Zr3AlN in Pm-3m, No. 221
functional: PET-OMat-S (machine-learned potential)
average volume per atom: 17.7 A^3/atom

CdZnO2 in R3m, No. 160, at 2 GPa
functional: mBJ
computed E_g: 1.66 eV

InPb2BiO6 in Fm-3m, No. 225
functional: SevenNet-l3i5 (machine-learned potential)
average volume per atom: 15.3 A^3/atom

Sc3C2F in P-3m1
functional: DFT (r2SCAN)
ΔE_f: -1.56 eV per atom

GaB2Sb2P in Amm2, No. 38
functional: DFT (LDA)
remark: doubtful: it includes the strain energy of another functional's geometry
ΔE_f: 0.49 eV per atom

KZn2Al2 in I4/mmm, No. 139
functional: PET-OMat-S (machine-learned potential)
remark: doubtful: it relaxed to a cell whose proportions differ from the given one's by over 8%
average volume per atom: 22.8 A^3/atom

orthorhombic barium indate, uniaxial strain ∥ [100]: -1%
functional: DFT (PBEsol)
m_e*: 0.26 m_0

SnGe in P63mc
functional: PET-OMat-S (machine-learned potential)
min. optical phonon freq. at Γ (imag. as negative): 28.79 cm⁻¹

tetragonal SrZrO3 in I4/mcm
functional: DFT (LDA)
m_e*: 0.68 m_0

Ta3NbC4 in Cmmm, No. 65, uniaxial strain ∥ [001]: -1.5%
functional: PET-OMat-S (machine-learned potential)
strain energy per atom: 3.101 meV atom⁻¹
uniaxial stress (+ tensile, − compressive): -6.084 GPa

SiSn in R-3m, No. 166, under biaxial strain of +2% in the (11-20) plane
functional: DFT (PBEsol)
unit-cell parameter c: 21.11 Å
ρ_calc: 4.406 g/cc
mean nearest-neighbour distance: 2.491 Å
shortest bond length from Si to its first coordination sphere: 2.370 Å
longest Si bond length in the first coordination shell: 2.634 Å
lattice strain Δd/d_0 of the (11-20) planes: -1.036 %

Al4SbPAs2 in Pm, No. 6, under biaxial strain of -3% in the (001) plane
functional: DFT (r2SCAN)
computed E_g: 0.54 eV